DFT results

MACE-MPA-0+D3(BJ) (machine-learned potential) run on monoclinic In2Sc3GaN6 (Pm, no. 6) finished: heat of formation = -1.01 eV per atom
r2SCAN+D3(BJ) run on trigonal W2VS4Te2 (P3m1, no. 156) (remark: doubtful: it includes the strain energy of another functional's geometry) finished: heat of formation = -0.71 eV per atom
MACE-MPA-0 (machine-learned potential) run on orthorhombic Mn3B (Pnma, no. 62) finished: heat of formation = -0.31 eV per atom
DFT (LDA) run on cubic Zn4P6N12O (I-43m, no. 217) finished: heat of formation = -1.03 eV per atom
r2SCAN+D3(BJ) run on triclinic C6H14N4O4Te2 (P-1, no. 2) finished: heat of formation = -0.36 eV per atom
MS-PBEl run on rhombohedral TlCu2BiCl6 (R-3, no. 148) (remark: doubtful: it includes the strain energy of another functional's geometry) finished: heat of formation = -0.68 eV per atom
revTPSS run on CsCl-type baria finished: heat of formation = -2.35 eV per atom; vs lab value: BaO (Fm-3m): formation enthalpy = -553.5 kJ/mol
DFT-r2SCAN run on TiCoNi2Al4 (P4/mmm) finished: heat of formation = -0.51 eV per atom
PET-MAD-S 1.6+D3(BJ) (machine-learned potential) run on monoclinic CCl3F3Si (C2/m, no. 12) finished: heat of formation = -1.59 eV per atom
DFT-PBEsol run on orthorhombic ZrTi5Ga2O2 (Amm2, no. 38) finished: heat of formation = -1.43 eV per atom
DFT-PBEsol run on tetragonal PbZn4Se2Te3 (I-4m2, no. 119) finished: heat of formation = -0.39 eV per atom
r2SCAN+rVV10 run on monoclinic MoSn2S5Se (Cm, no. 8) finished: heat of formation = -0.54 eV per atom
mBEEF run on monoclinic ordered Zr0.375Ti0.625Si (Pm, no. 6) (remark: doubtful: it includes the strain energy of another functional's geometry) finished: heat of formation = -0.76 eV per atom
DFT-r2SCAN run on ScGaTa2O8 (Cm) finished: heat of formation = -3.07 eV per atom
DFT-r2SCAN run on Sc5Pt4Mg (P4/mmm) finished: heat of formation = -1.08 eV per atom
PET-MAD-S 1.6 (machine-learned potential) run on Ba2Pt2Pd2P3 (I-4m2) finished: heat of formation = -0.97 eV per atom
DFT (LDA) run on tetragonal CrFe2Ni9 (P4/mmm, no. 123) (remark: doubtful: it includes the strain energy of another functional's geometry) finished: heat of formation = 0.01 eV per atom
MS0 run on cubic dicobalt phosphide (Fm-3m, no. 225) finished: heat of formation = -0.47 eV per atom; vs lab value: Co2P (Pnma): formation enthalpy = -188 kJ/mol (298 K)
MACE-MPA-0 (machine-learned potential) run on tetragonal ZrAlNi6 (P4/mmm, no. 123) finished: heat of formation = -0.43 eV per atom
SevenNet-0 (machine-learned potential) run on NaCuC2 (P4/mmm) finished: heat of formation = 0.27 eV per atom
DFT-r2SCAN run on trigonal LaZrSbO6 (P312, no. 149) finished: heat of formation = -2.99 eV per atom
r2SCAN+D4 run on trigonal In6TeSe2S3 (P3m1, no. 156) finished: heat of formation = -0.65 eV per atom
MACE-MPA-0 (machine-learned potential) run on trigonal Cr3NbHf2N6 (P3m1, no. 156) finished: heat of formation = -0.99 eV per atom
MACE-MPA-0 (machine-learned potential) run on orthorhombic SrCd2YTe4 (Imma, no. 74), Imma order with 46% unlike pairs finished: heat of formation = -0.94 eV per atom